1. Y₂HfIn₃ (P4/mmm): WC theoretical band gap 0.00 eV
2. silicon carbide (SiC) (P3m1), uniaxial strain ∥ [112̄0]: +3%, transverse dimensions constant: PET-OMAD-S (machine-learned potential) energy relative to the unstrained cell 13.19 meV/atom, uniaxial stress, positive in tension 13.27 GPa
3. bismuth oxysulfide (Bi₂O₂S) (Pnnm), uniaxial [001] strain of +1%: r2SCAN (remark: without LO-TO splitting) highest zone-center phonon 544 cm⁻¹
4. NaCd2InS4 (I-42m): PET-MAD-S 1.6 (machine-learned potential) elastic constant C44 19.36 GPa, Poisson's ratio (Hill average) 0.387, longitudinal speed of sound in a polycrystal 4.049 km/s, transverse speed of sound in a polycrystal 1.742 km/s, elastic Debye temperature 198.0 K
5. LuSc₃S₄F₄ (I4mm), (110) in-plane biaxial strain of +1.5%: HSE06 theoretical smallest direct gap 1.636 eV, energy relative to the unstrained cell 3.339 meV/atom, mean in-plane stress, positive in tension 2.393 GPa
6. HgCu₄ (I4/m), uniaxial [110] strain of +2%: r2SCAN volume 13.4 Å³ per atom
7. CoCuIn₃ (P3m1), +3% (112̄0) biaxial strain, out-of-plane dimension fixed: r2SCAN mean distance to the nearest neighbour 2.671 Å, shortest distance from Cu to its first shell of neighbours 2.699 Å, longest distance from Cu to its first shell of neighbours 3.066 Å
8. Cd₄SSeTe₂ (R3m), (0001) in-plane biaxial strain of +0.5%: DSH+SOC theoretical smallest direct gap 0.927 eV
9. BFCl₂ (Cmcm), under an applied pressure of 6 GPa: rSCAN theoretical smallest direct gap 5.383 eV
10. HgZnSe₂ (Pmc2₁): PBEsol formation energy -0.42 eV per atom
11. BSF (P2₁/m): evGW@r2SCAN theoretical smallest direct gap 6.149 eV
12. CuInSn (P21/m): MACE-MPA-0 (machine-learned potential) lowest optical phonon at the zone centre (negative if imaginary) 46.26 cm⁻¹
13. AgCd₂GaSe₃S (Cm): PBEsol volume 25.3 Å³ per atom
14. NbRh2Al3 (P4/mmm): r2SCAN formation energy -0.89 eV per atom
15. RbLiZnO₂ (I4̄m2): r2SCAN+D3(BJ)-ATM static dielectric constant 11.2
16. HfLu₂Au (P4/mmm): HSE06 bulk modulus 77 GPa
17. Sc₃HgGa₂ (P4/mmm): r2SCAN lowest optical phonon at the zone centre (negative if imaginary) 66.66 cm⁻¹
18. silicon tetrachloride (SiCl₄) (I4̄2m): AFQMC cohesive energy 3.489 eV/atom
19. ZrSnO₄ (Pc): HSE06 theoretical band gap 4.88 eV
20. Cd₂Sn₂S₃Se (R3m): optB88-vdW shear modulus (Hill average) 25.92 GPa, Young's modulus (Hill average) 67.60 GPa, elastic constant C11 92.00 GPa, elastic constant C12 42.05 GPa, elastic constant C13 41.53 GPa
21. CsBrF2 (Pnnm): r2SCAN lowest optical phonon at the zone centre (negative if imaginary) 25.14 cm⁻¹, mean electronic relative permittivity 2.275, long-wavelength refractive index (mean over directions) 1.508
22. CaAgTeI (R-3m): LDA volume 30.4 Å³ per atom
23. ScMn2Si2 (I4/mmm): PBEsol elastic constant C13 107.3 GPa, elastic constant C33 272.0 GPa, elastic constant C44 89.58 GPa, largest spin moment on one atom 1.685 μB, Poisson's ratio (Hill average) 0.345
24. SrAgI3Br3 (P1): r2SCAN density of states within about 0.4 eV of the Fermi level 0.322 states/eV per atom
25. BaLi₂Se₂ (I4/mmm): WC volume 22.6 Å³ per atom
26. Cs2YbCl4 (I4/mmm): LDA volume 32.2 Å³ per atom
27. Rb₂Au₂SeS₃ (Amm2): r2SCAN density 5.562 g/cm³, mean distance to the nearest neighbour 2.653 Å, lattice constant a 3.586 Å, lattice constant b 11.20 Å, lattice constant c 11.00 Å, mean distance from S to its 2 nearest neighbours 2.378 Å
28. theta-alumina (C2/m), under an applied pressure of 1.5 GPa: HSE06+BSE refractive index at 589 nm with excitons 1.790; vs experiment: Al2O3 (phase not stated) at ambient pressure: refractive index = 1.755 (at 1030 nm)
29. WRu2Si (P4/mmm): PBEsol elastic Debye temperature 484.3 K
30. Ti₂PdAu (Fm3̄m): HSE06 lowest optical phonon at the zone centre (negative if imaginary) -88.50 cm⁻¹
31. monoclinic As2Se3 (P21/c), -3% uniaxial strain along [001], other dimensions held: MACE-MPA-0+D3(BJ) (machine-learned potential) (remark: doubtful: it relaxed to a cell whose proportions differ from the given one's by over 8%) lowest optical phonon at the zone centre (negative if imaginary) 11.74 cm⁻¹
32. MgScPtCu (F4̄3m): PET-OMAD-S (machine-learned potential) formation energy -0.67 eV per atom